DFT results

At the r2SCAN level, Ta12O29(PO4) (#5) shows a PDOS(EF) of tantalum 5d orbitals per eV per atom of Ta of 0.002, a PDOS(EF) of phosphorus 3p orbitals per eV per atom of P of 0.002 and a PDOS(EF) of oxygen 2p orbitals per eV per atom of O of 0.25.

According to r2SCAN, Sr2MgAg3 (#69) has a PDOS(EF) of strontium 4d orbitals per eV per atom of Sr of 0.64 and a PDOS(EF) of silver 4d orbitals per eV per atom of Ag of 0.028.

At the r2SCAN level, CeNiIn (#189) shows a PDOS(EF) of cerium 5d orbitals per eV per atom of Ce of 0.52, a PDOS(EF) of cerium 4f orbitals per eV per atom of Ce of 2.79, a PDOS(EF) of nickel 3d orbitals per eV per atom of Ni of 0.31, a PDOS(EF) of indium 5s orbitals per eV per atom of In of 0.027 and a PDOS(EF) of indium 5p orbitals per eV per atom of In of 0.43.

According to r2SCAN, Ti3Co (#62) has a PDOS(EF) of titanium 3d orbitals per eV per atom of Ti of 0.96 and a PDOS(EF) of cobalt 3d orbitals per eV per atom of Co of 0.61.

According to r2SCAN, La3Rh7As4 (#12) has a PDOS(EF) of lanthanum 5d orbitals per eV per atom of La of 0.40, a PDOS(EF) of lanthanum 4f orbitals per eV per atom of La of 0.080, a PDOS(EF) of rhodium 4d orbitals per eV per atom of Rh of 0.73, a PDOS(EF) of arsenic 4s orbitals per eV per atom of As of 0.018 and a PDOS(EF) of arsenic 4p orbitals per eV per atom of As of 0.42.

At the r2SCAN level, SrNi2Zn2 (#70) shows a PDOS(EF) of strontium 4d orbitals per eV per atom of Sr of 0.37, a PDOS(EF) of nickel 3d orbitals per eV per atom of Ni of 0.45 and a PDOS(EF) of zinc 3d orbitals per eV per atom of Zn of 0.008.

According to r2SCAN, Ti4C3As (#194) has a PDOS(EF) of titanium 3d orbitals per eV per atom of Ti of 0.64, a PDOS(EF) of carbon 2p orbitals per eV per atom of C of 0.12, a PDOS(EF) of arsenic 4s orbitals per eV per atom of As of 0.014 and a PDOS(EF) of arsenic 4p orbitals per eV per atom of As of 0.65.

At the r2SCAN level, Y7Pd2Te2 (#44) shows a PDOS(EF) of yttrium 4d orbitals per eV per atom of Y of 0.92, a PDOS(EF) of palladium 4d orbitals per eV per atom of Pd of 0.12, a PDOS(EF) of tellurium 5s orbitals per eV per atom of Te of 0.010 and a PDOS(EF) of tellurium 5p orbitals per eV per atom of Te of 0.057.

At the r2SCAN level, YPt2GaGe (#129) shows a PDOS(EF) of yttrium 4d orbitals per eV per atom of Y of 0.67, a PDOS(EF) of platinum 5d orbitals per eV per atom of Pt of 0.43, a PDOS(EF) of gallium 4s orbitals per eV per atom of Ga of 0.026, a PDOS(EF) of gallium 4p orbitals per eV per atom of Ga of 0.31, a PDOS(EF) of germanium 4s orbitals per eV per atom of Ge of 0.033 and a PDOS(EF) of germanium 4p orbitals per eV per atom of Ge of 0.42.

According to r2SCAN, Hf2RuIr (#63) has a PDOS(EF) of hafnium 5d orbitals per eV per atom of Hf of 0.46, a PDOS(EF) of ruthenium 4d orbitals per eV per atom of Ru of 0.31 and a PDOS(EF) of iridium 5d orbitals per eV per atom of Ir of 0.23.

At the r2SCAN level, Ni12Pt2Ge7 (#174) shows a PDOS(EF) of nickel 3d orbitals per eV per atom of Ni of 0.38, a PDOS(EF) of platinum 5d orbitals per eV per atom of Pt of 0.25, a PDOS(EF) of germanium 4s orbitals per eV per atom of Ge of 0.062 and a PDOS(EF) of germanium 4p orbitals per eV per atom of Ge of 0.20.

According to r2SCAN, Sc3ZrRh4 (#166) has a PDOS(EF) of scandium 3d orbitals per eV per atom of Sc of 0.43, a PDOS(EF) of zirconium 4d orbitals per eV per atom of Zr of 0.71 and a PDOS(EF) of rhodium 4d orbitals per eV per atom of Rh of 0.59.